Relaxed structures from a DFT study of S on As's site at the As core of the Frank partial of vacancy type in GaAs (F-43m)

They can include metastable forms and reference structures, such as a clean host or a free molecule. Learned potentials proposed many of the starting structures, and made any amorphous part.

The defect in the dipole's cell (As307Ga308S, net moment 1 μB), relaxed in r2SCAN:
616
Lattice="21.3215 -21.2769 -1.8854 20.0624 21.2769 1.9412 0 0 16.0337" pbc="T T T"
Ga 26.315 -11.044 0.037
As 26.304 -8.583 0.039
Ga 28.546 -7.601 0.015
Ga 7.856 -6.669 0.042
As 28.513 -5.193 0.026
As 14.849 -4.978 0.049
Ga 24.012 -4.544 0.044
As 7.898 -4.205 0.031
Ga 30.555 -3.865 0.041
Ga 10.265 -3.679 -0.047
Ga 3.352 -2.968 0.029
As 24.097 -2.109 0.038
Ga 29.536 -1.687 0.037
Ga 26.359 -1.22 0.023
As 3.498 -0.483 0.041
As 19.121 -18.336 0.092
Ga 21.512 -17.577 0.093
As 21.61 -15.114 0.074
Ga 23.974 -14.341 0.063
Ga 16.958 -14.103 0.078
As 23.992 -11.876 0.054
As 17.011 -11.638 0.07
Ga 19.358 -10.951 0.066
Ga 12.432 -10.418 0.077
As 19.386 -8.5 0.061
As 12.448 -7.965 0.086
Ga 21.709 -7.756 0.055
Ga 14.818 -7.408 0.053
As 33.07 -7.411 0.05
Ga 35.278 -6.235 0.065
As 21.711 -5.309 0.051
Ga 17.192 -4.339 0.059
As 35.283 -3.713 0.058
Ga 37.644 -2.838 0.06
As 17.244 -1.918 0.075
Ga 19.558 -1.173 0.06
Ga 12.654 -0.777 0.061
As 37.716 -0.344 0.051
As 12.683 1.547 0.831
As 7.477 6.165 1.926
Ga 9.612 7.596 1.915
As 9.558 10.059 1.9
Ga 11.691 11.384 1.949
Ga 27.533 -14.302 2.027
As 27.505 -11.791 2.046
Ga 29.701 -10.59 2.034
As 29.766 -8.128 2.042
Ga 25.164 -7.768 2.047
As 25.156 -5.315 2.045
Ga 27.411 -4.377 2.032
As 4.491 -3.858 2.034
Ga 6.877 -3.213 2.046
As 27.722 -1.945 2.033
Ga 22.991 -1.249 2.047
As 7.145 -0.717 2.046
As 34.069 -0.291 2.044
Ga 4.812 0.306 2.021
Ga 31.873 1 2.031
As 22.977 1.179 2.041
Ga 25.286 1.954 2.032
Ga 18.511 2.102 2.045
As 5.005 2.809 2.003
As 32.158 3.48 2.022
Ga 7.435 3.565 2.013
Ga 34.545 4.034 2.025
As 25.288 4.36 2.022
As 18.489 4.531 2.02
Ga 27.637 4.923 2.02
Ga 20.788 5.303 2.015
As 34.66 6.518 2.014
As 27.721 7.355 2.006
As 14.036 7.66 1.957
As 20.83 7.74 1.994
Ga 30.102 7.855 2.008
Ga 23.147 8.473 1.998
Ga 16.286 8.583 1.972
As 30.125 10.31 1.999
As 23.178 10.914 1.985
As 16.299 11.033 1.962
Ga 25.519 11.588 1.99
Ga 18.605 11.865 1.971
As 25.553 14.033 1.978
As 18.634 14.324 1.961
Ga 20.973 15.1 1.969
As 21.043 17.562 1.96
As 22.702 -18.403 2.1
Ga 17.95 -17.486 2.095
As 25.17 -15.146 2.061
As 18.079 -15.009 2.082
Ga 20.444 -14.277 2.079
As 20.495 -11.813 2.069
As 13.553 -11.343 2.071
Ga 22.834 -11.047 2.06
Ga 15.907 -10.724 2.074
As 22.853 -8.588 2.057
As 15.929 -8.274 2.072
As 8.956 -7.586 2.054
Ga 18.276 -7.627 2.067
Ga 11.306 -6.987 2.061
Ga 31.893 -6.747 2.057
As 18.296 -5.189 2.066
As 11.321 -4.505 2.062
Ga 20.611 -4.456 2.058
Ga 13.733 -4.159 2.061
As 31.887 -4.24 2.051
Ga 34.058 -2.913 2.055
As 20.683 -2.018 2.056
As 13.709 -1.765 2.066
Ga 16.079 -1.082 2.057
Ga 38.958 0.462 2.053
As 16.24 1.315 2.063
Ga 13.831 5.244 2.071
As 11.422 4.709 2.231
As 12.698 1.52 3.334
As 10.863 6.902 3.843
As 19.975 20.882 3.949
As 12.452 -7.949 4.042
Ga 28.521 -7.567 4.044
As 28.498 -5.169 4.046
Ga 3.352 -2.963 4.029
Ga 29.533 -1.684 4.022
Ga 19.55 -1.164 4.046
Ga 26.362 -1.226 4.049
As 3.502 -0.478 4.001
Ga 1.168 0.401 3.997
As 30.533 0.508 4.041
Ga 35.364 0.527 4.04
As 26.39 1.154 4.046
Ga 21.844 2.02 4.043
Ga 15.016 2.143 3.979
As 8.564 2.612 4.049
As 35.626 3.055 4.033
Ga 3.778 3.653 3.988
As 28.73 4.119 4.044
As 15.096 4.537 4.022
As 21.888 4.454 4.027
Ga 31.121 4.478 4.039
Ga 24.199 5.19 4.038
Ga 17.373 5.356 4.021
As 31.214 6.934 4.019
Ga 33.581 7.475 4.021
As 24.262 7.618 4.002
As 17.417 7.788 3.985
Ga 12.848 8.322 3.952
Ga 26.604 8.267 3.988
Ga 19.717 8.585 3.997
As 26.638 10.699 3.988
As 12.899 10.755 3.952
As 19.742 11.033 3.98
Ga 29.013 11.234 4
Ga 15.132 11.799 3.965
Ga 22.067 11.789 3.986
As 22.112 14.244 3.976
As 15.153 14.274 3.955
Ga 24.464 14.949 3.984
Ga 17.47 15.142 3.962
As 17.507 17.61 3.953
Ga 19.875 18.405 3.959
As 19.122 -18.338 4.102
Ga 21.513 -17.58 4.105
As 21.61 -15.117 4.084
Ga 23.974 -14.344 4.073
Ga 16.96 -14.109 4.085
As 23.983 -11.879 4.068
As 17.014 -11.644 4.076
Ga 19.362 -10.953 4.075
Ga 26.3 -11.047 4.055
Ga 12.439 -10.403 4.06
As 26.297 -8.583 4.054
As 19.39 -8.502 4.07
Ga 21.714 -7.759 4.064
Ga 14.817 -7.385 4.084
As 33.074 -7.427 4.061
Ga 7.858 -6.658 4.061
Ga 35.277 -6.24 4.068
As 21.715 -5.312 4.061
As 14.84 -4.948 4.093
Ga 24.018 -4.548 4.054
Ga 17.187 -4.326 4.068
As 7.9 -4.189 4.067
Ga 30.551 -3.86 4.053
As 35.282 -3.716 4.057
Ga 37.641 -2.839 4.067
As 24.099 -2.112 4.054
As 17.235 -1.903 4.051
Ga 12.688 -0.787 4.088
As 37.714 -0.343 4.056
Ga 8.245 0.11 4.14
As 19.541 1.268 4.078
Ga 11.018 3.247 4.116
Ga 10.265 -3.656 4.165
As 10.345 -1.232 4.798
Ga 28.606 1.83 4.801
Ga 9.547 7.467 5.828
As 7.377 6.175 5.93
As 9.574 9.984 5.897
Ga 11.684 11.359 5.949
Ga 29.702 -10.603 6.01
As 29.77 -8.135 6.039
As 4.469 -3.855 6.04
Ga 4.67 0.341 6.028
Ga 31.933 0.88 6.042
As 22.93 1.17 6.045
Ga 25.21 1.916 6.038
As 4.965 2.824 6
As 32.156 3.417 6.031
Ga 7.385 3.62 6.015
Ga 34.532 4.024 6.037
As 25.323 4.344 6.027
As 18.47 4.546 6.045
Ga 13.875 5.102 6.043
Ga 27.658 5.059 6.025
Ga 20.778 5.294 6.031
As 34.661 6.51 6.028
As 27.706 7.455 6.013
As 13.999 7.552 5.951
As 20.845 7.735 5.996
Ga 30.105 7.875 6.016
Ga 16.249 8.53 5.99
Ga 23.158 8.477 6.003
As 30.134 10.327 6.008
As 23.184 10.918 5.992
As 16.285 10.994 5.97
Ga 25.529 11.575 5.998
Ga 18.591 11.85 5.981
As 25.56 14.027 5.991
As 18.628 14.313 5.969
Ga 20.969 15.097 5.976
As 21.043 17.56 5.965
As 22.703 -18.404 6.117
Ga 17.95 -17.485 6.105
As 25.152 -15.148 6.089
As 18.083 -15.008 6.093
Ga 20.45 -14.278 6.092
Ga 27.506 -14.309 6.067
As 20.496 -11.814 6.082
As 27.501 -11.798 6.06
As 13.544 -11.322 6.077
Ga 22.834 -11.048 6.076
Ga 15.907 -10.737 6.08
As 22.853 -8.588 6.07
As 15.931 -8.292 6.075
Ga 25.164 -7.769 6.063
As 8.975 -7.589 6.061
Ga 18.274 -7.628 6.073
Ga 11.359 -7.103 6.072
Ga 31.892 -6.744 6.058
As 25.157 -5.315 6.06
As 18.29 -5.19 6.071
As 11.408 -4.673 6.074
Ga 20.604 -4.458 6.063
Ga 27.411 -4.373 6.059
As 31.887 -4.235 6.059
Ga 13.737 -4.005 6.085
Ga 6.835 -3.175 6.061
Ga 34.073 -2.929 6.062
As 20.651 -2.022 6.061
As 27.739 -1.943 6.053
As 13.841 -1.552 6.11
Ga 22.964 -1.257 6.053
Ga 16.191 -1.021 6.067
As 6.925 -0.643 6.076
As 34.129 -0.321 6.053
Ga 38.966 0.46 6.061
As 16.021 1.382 6.096
Ga 18.36 2.121 6.061
As 12.086 3.453 6.296
As 10.377 -1.195 7.327
Ga 28.606 1.832 7.274
As 10.701 6.901 7.855
Ga 12.833 8.224 7.947
As 12.879 10.687 7.947
As 7.915 -4.182 8.042
Ga 10.276 -3.626 7.974
Ga 3.355 -2.957 8.046
Ga 26.356 -1.218 8.041
Ga 8.333 0.209 7.951
Ga 1.166 0.401 8.036
As 30.53 0.51 8.04
As 26.388 1.161 8.033
As 19.545 1.267 8.036
Ga 21.846 2.021 8.047
As 8.594 2.821 8.033
As 35.628 3.052 8.041
Ga 3.781 3.652 8.007
As 28.729 4.125 8.012
As 21.891 4.455 8.036
Ga 31.121 4.48 8.019
Ga 24.202 5.191 8.014
As 31.214 6.936 8.019
Ga 33.577 7.49 8.025
As 24.259 7.62 8.014
As 17.447 7.788 7.987
Ga 26.602 8.266 8.034
Ga 19.739 8.587 7.995
As 26.637 10.698 8.014
As 19.749 11.035 7.985
Ga 29.011 11.234 8.011
Ga 15.113 11.773 7.965
Ga 22.072 11.792 7.993
As 22.111 14.246 7.983
As 15.144 14.259 7.96
Ga 24.46 14.952 7.987
Ga 17.465 15.136 7.969
As 17.507 17.608 7.96
Ga 19.88 18.407 7.967
As 19.999 20.885 7.957
As 19.121 -18.337 8.112
Ga 21.513 -17.577 8.118
As 21.614 -15.115 8.103
Ga 23.98 -14.341 8.104
Ga 16.961 -14.104 8.095
As 23.99 -11.877 8.084
As 17.014 -11.64 8.087
Ga 19.361 -10.951 8.084
Ga 26.311 -11.049 8.074
Ga 12.434 -10.413 8.092
As 26.304 -8.586 8.069
As 19.388 -8.5 8.077
As 12.449 -7.957 8.1
Ga 21.711 -7.756 8.072
Ga 28.541 -7.596 8.062
Ga 14.816 -7.392 8.068
As 33.072 -7.43 8.061
Ga 7.866 -6.652 8.057
Ga 35.277 -6.244 8.075
As 21.711 -5.309 8.068
As 28.51 -5.189 8.062
As 14.844 -4.957 8.061
Ga 24.012 -4.544 8.062
Ga 17.188 -4.321 8.073
Ga 30.552 -3.862 8.066
As 35.283 -3.719 8.072
Ga 37.642 -2.841 8.076
As 24.095 -2.108 8.055
As 17.231 -1.899 8.09
Ga 29.534 -1.685 8.058
Ga 19.547 -1.164 8.075
Ga 12.689 -0.588 8.09
As 3.501 -0.472 8.056
As 37.715 -0.345 8.068
Ga 35.365 0.524 8.064
Ga 10.726 4.384 8.102
As 15.09 4.536 8.091
Ga 17.367 5.358 8.068
Ga 14.931 2.135 8.207
As 12.577 1.745 8.877
Ga 9.483 7.583 9.825
As 14.097 7.67 9.947
As 9.541 10.046 9.918
Ga 11.69 11.357 9.938
As 4.503 -3.843 10.047
Ga 6.891 -3.182 10.043
As 7.173 -0.67 10.025
Ga 4.818 0.312 10.035
Ga 31.874 0.999 10.048
Ga 25.284 1.957 10.047
As 4.982 2.813 10.026
As 32.159 3.48 10.038
Ga 7.389 3.596 10.029
Ga 34.547 4.034 10.042
As 25.286 4.363 10.037
Ga 27.635 4.924 10.036
Ga 20.795 5.307 10.045
As 7.384 6.177 9.972
As 34.663 6.518 10.03
As 27.721 7.356 10.022
As 20.835 7.745 10.015
Ga 30.102 7.856 10.025
Ga 23.151 8.478 10.017
Ga 16.337 8.598 9.982
As 30.127 10.311 10.015
As 23.185 10.921 10.001
As 16.31 11.039 9.973
Ga 25.525 11.597 10.006
Ga 18.614 11.873 9.985
As 25.563 14.045 9.994
As 18.639 14.329 9.976
Ga 20.978 15.107 9.985
As 21.047 17.567 9.977
As 22.706 -18.404 10.125
Ga 17.949 -17.488 10.114
As 25.183 -15.151 10.113
As 18.079 -15.01 10.101
Ga 20.444 -14.278 10.103
Ga 27.55 -14.305 10.109
As 20.493 -11.814 10.09
As 27.513 -11.799 10.085
As 13.554 -11.343 10.085
Ga 22.831 -11.047 10.085
Ga 15.907 -10.722 10.087
Ga 29.73 -10.636 10.082
As 22.85 -8.587 10.077
As 15.928 -8.271 10.081
As 29.778 -8.163 10.073
Ga 25.16 -7.767 10.07
As 8.96 -7.583 10.066
Ga 18.274 -7.623 10.08
Ga 11.309 -6.979 10.073
Ga 31.895 -6.761 10.068
As 25.153 -5.314 10.065
As 18.294 -5.184 10.077
As 11.324 -4.495 10.072
Ga 20.608 -4.452 10.072
Ga 27.406 -4.37 10.058
As 31.89 -4.251 10.066
Ga 13.73 -4.121 10.068
Ga 34.059 -2.918 10.069
As 20.678 -2.014 10.068
As 27.718 -1.939 10.055
As 13.697 -1.723 10.067
Ga 22.986 -1.246 10.062
Ga 16.071 -1.065 10.086
As 34.069 -0.293 10.06
Ga 38.958 0.461 10.07
As 22.974 1.182 10.053
As 16.24 1.331 10.083
Ga 18.508 2.105 10.065
As 18.498 4.535 10.064
Ga 13.969 5.273 10.116
As 11.562 4.742 10.508
As 12.751 1.483 11.408
As 10.878 6.904 11.69
Ga 12.918 8.314 11.931
As 12.896 10.745 11.95
Ga 3.353 -2.966 12.043
Ga 29.534 -1.686 12.036
As 3.502 -0.482 12.012
Ga 1.169 0.401 12.012
Ga 15.037 2.139 12.019
As 8.581 2.57 12.034
Ga 3.786 3.647 12.026
As 31.214 6.934 12.034
Ga 33.581 7.476 12.036
As 24.263 7.621 12.021
As 17.42 7.791 12.016
Ga 26.605 8.269 12.006
Ga 19.721 8.587 12.02
As 26.64 10.702 12.004
As 19.746 11.037 11.996
Ga 29.016 11.236 12.015
Ga 15.135 11.794 11.974
Ga 22.072 11.794 12.002
As 15.152 14.27 11.966
As 22.119 14.251 11.991
Ga 24.472 14.96 12
Ga 17.471 15.141 11.977
As 17.506 17.609 11.968
Ga 19.875 18.405 11.976
As 19.974 20.882 11.966
As 19.122 -18.338 12.121
Ga 21.514 -17.581 12.127
As 21.61 -15.118 12.108
Ga 23.975 -14.346 12.106
Ga 16.955 -14.108 12.101
As 23.984 -11.879 12.09
As 17.01 -11.643 12.091
Ga 19.357 -10.951 12.091
Ga 26.302 -11.046 12.08
Ga 12.439 -10.406 12.073
As 26.297 -8.583 12.074
As 19.386 -8.5 12.084
As 12.452 -7.953 12.053
Ga 21.709 -7.756 12.08
Ga 28.526 -7.575 12.06
Ga 14.816 -7.386 12.091
As 33.078 -7.436 12.067
Ga 7.856 -6.663 12.07
Ga 35.28 -6.242 12.08
As 21.711 -5.309 12.075
As 28.502 -5.176 12.063
As 14.841 -4.95 12.09
Ga 24.012 -4.544 12.069
Ga 17.188 -4.329 12.083
As 7.897 -4.195 12.066
Ga 30.553 -3.863 12.066
As 35.284 -3.718 12.072
Ga 37.643 -2.839 12.083
As 24.095 -2.109 12.068
As 17.237 -1.907 12.067
Ga 19.552 -1.166 12.064
Ga 26.357 -1.221 12.066
Ga 12.684 -0.814 12.126
As 37.714 -0.343 12.073
As 30.534 0.507 12.057
Ga 35.363 0.525 12.056
As 26.388 1.158 12.062
As 19.549 1.265 12.092
Ga 21.85 2.021 12.06
As 35.625 3.054 12.051
As 28.73 4.118 12.059
As 15.092 4.533 12.12
As 21.895 4.454 12.051
Ga 31.121 4.478 12.055
Ga 24.205 5.192 12.058
Ga 17.375 5.356 12.069
Ga 10.264 -3.676 12.178
Ga 8.237 0.083 12.152
Ga 11.061 3.06 12.243
As 10.338 -1.261 12.818
Ga 28.607 1.829 12.816
Ga 9.735 7.215 13.919
As 9.654 9.841 13.889
Ga 11.681 11.345 13.949
Ga 29.754 -10.664 13.987
As 29.787 -8.18 14.035
Ga 4.664 0.322 14.044
As 5 2.802 14.023
As 32.155 3.416 14.047
Ga 7.456 3.536 14.035
As 25.329 4.344 14.045
Ga 27.662 5.059 14.041
As 7.467 6.098 13.991
As 34.657 6.51 14.044
As 27.707 7.454 14.03
As 13.989 7.588 13.987
As 20.841 7.734 14.021
Ga 30.105 7.875 14.032
Ga 23.156 8.476 14.023
Ga 16.246 8.555 14.012
As 30.133 10.326 14.023
As 23.181 10.916 14.009
As 16.287 11.013 13.988
Ga 25.527 11.572 14.014
Ga 18.596 11.856 13.996
As 25.557 14.024 14.006
As 18.63 14.318 13.985
Ga 20.971 15.098 13.991
As 21.044 17.56 13.98
As 22.716 -18.405 14.132
Ga 17.947 -17.486 14.12
As 25.186 -15.154 14.102
As 18.076 -15.007 14.108
Ga 20.44 -14.276 14.106
Ga 27.558 -14.322 14.093
As 20.492 -11.812 14.096
As 27.525 -11.81 14.067
As 13.542 -11.322 14.093
Ga 22.829 -11.044 14.091
Ga 15.904 -10.738 14.094
As 22.849 -8.584 14.084
As 15.929 -8.294 14.087
Ga 25.159 -7.762 14.075
As 8.97 -7.594 14.076
Ga 18.272 -7.632 14.089
Ga 11.357 -7.123 14.086
Ga 31.894 -6.759 14.066
As 25.154 -5.31 14.073
As 18.291 -5.196 14.085
As 11.408 -4.699 14.084
Ga 20.604 -4.461 14.08
Ga 27.41 -4.368 14.067
As 31.89 -4.246 14.07
Ga 13.744 -4.051 14.097
As 4.455 -3.876 14.056
Ga 6.821 -3.221 14.065
Ga 34.073 -2.934 14.077
As 20.654 -2.026 14.076
As 27.739 -1.939 14.064
As 13.854 -1.608 14.118
Ga 22.966 -1.258 14.07
Ga 16.199 -1.047 14.093
As 6.897 -0.708 14.063
As 34.129 -0.324 14.069
Ga 38.967 0.459 14.078
Ga 31.933 0.879 14.058
As 22.934 1.169 14.062
As 16.053 1.359 14.111
Ga 25.213 1.917 14.055
Ga 18.386 2.114 14.081
Ga 34.531 4.024 14.053
As 18.479 4.539 14.077
Ga 13.782 5.142 14.091
Ga 20.785 5.294 14.055
As 11.428 4.441 14.17
As 10.332 -1.259 15.342
Ga 28.607 1.831 15.289
Ga 8.237 0.077 15.981
Ga 3.802 3.644 16.021
As 28.73 4.124 16.029
Ga 31.122 4.479 16.036
Ga 24.209 5.189 16.032
As 31.213 6.936 16.036
S 10.869 7.154 15.993
Ga 33.575 7.49 16.041
As 24.26 7.617 16.031
As 17.418 7.785 16.011
Ga 12.881 8.37 15.983
Ga 19.718 8.579 16.016
As 26.634 10.694 16.03
As 12.894 10.79 15.972
As 19.738 11.027 16.003
Ga 29.007 11.23 16.027
Ga 15.14 11.814 15.988
Ga 22.063 11.782 16.01
As 22.101 14.236 15.999
As 15.153 14.287 15.979
Ga 24.449 14.936 16.004
Ga 17.474 15.148 15.987
As 17.511 17.616 15.977
Ga 19.884 18.41 15.984
As 20.001 20.886 15.974
Ga 1.168 0.401 16.052
As 30.531 0.508 16.056
Ga 35.364 0.524 16.081
As 26.39 1.16 16.05
As 19.556 1.258 16.058
Ga 21.855 2.017 16.067
As 8.568 2.571 16.065
As 35.625 3.052 16.057
As 15.024 4.545 16.097
As 21.901 4.45 16.053
Ga 17.327 5.352 16.068
Ga 26.602 8.263 16.051
Ga 15.005 2.152 16.198
Ga 10.987 3.3 16.242
